DFT results

PET-MAD-S 1.6 (machine-learned potential) run on HfZrS2Se2, As substituting for S (next to 2 Hf and 1 Zr) in a sheet, 1 in 12 finished: substitution energy = 2.8 eV
r2SCAN meta-GGA run on rock-salt indium phosphide [Fm-3m], Si-for-In substitution (Si_In), 1 in 16 finished: substitution energy = 0.5 eV
DFT (PBEsol) run on Hf5Sn3 [P63/mcm], Sc substituting for Hf (8-fold site), 1 in 20 finished: substitution energy = -0.4 eV
HSE06 hybrid DFT run on Lu4O9Sr3 [R3], Ti-for-Lu substitution (Ti_Lu) (site 3 of 4), 1 in 8 finished: substitution energy = 1.7 eV
SevenNet-0 (machine-learned potential) run on Mo3NbS3Se5 [Cm], Bi-for-Se substitution (Bi_Se) (site 3 of 5), 1 in 10 (remark: doubtful: it includes the strain energy of another functional's geometry) finished: substitution energy = 1.6 eV
HSE06 hybrid DFT run on L12 Pd3Sn [Pm-3m], Mn-for-Sn substitution (Mn_Sn), 1 in 8 (remark: doubtful: it includes the strain energy of another functional's geometry) finished: substitution energy = 0.6 eV
r2SCAN+D3(BJ) run on BiLa3O7 [Cmcm], Ba-for-La substitution (Ba_La) (7-fold site), 1 in 12 (remark: doubtful: it includes the strain energy of another functional's geometry) finished: substitution energy = 4.6 eV
rVV10 run on stibnite antimony trisulfide, B-for-Sb substitution (B_Sb) (3-fold site), 1 in 24 finished: substitution energy = 0.5 eV
r2SCAN meta-GGA run on Hf4CuSi [P4/mcc], Zr substituting for Hf, 1 in 16 finished: substitution energy = 0.0 eV
rMS-RPBEl run on Nb5Se4 [I4/m], Mo substituting for Nb (7-fold site), 1 in 15 (remark: doubtful: it includes the strain energy of another functional's geometry) finished: substitution energy = 1.1 eV
r2SCAN meta-GGA run on Nb6TaTi [Amm2], Zr-for-Nb substitution (Zr_Nb) (site 2 of 4), 1 in 24 finished: substitution energy = 0.4 eV
r2SCAN meta-GGA run on hexagonal RbMo3S3 [P63/m], K-for-Rb substitution, sublattice concentration 1/4 finished: substitution energy = 0.1 eV